compound	symmetry	case	method	remark	result
Sr3ZnPdO6	R-3c	Li on Zn's site	r²SCAN with HSE06 band edges	further charges may be stable	300 K emission peak width (FWHM) for capture of a CBM electron by the 0 charge state 0.48 eV
Al<sub>2</sub>SiTe	I-42d	Mg at the Al position	r²SCAN+rVV10 with HSE06 band edges	further charges may be stable	acceptor ionization energy (0/−) 0.52 eV; (0/−) level's depth below the conduction band minimum 1.06 eV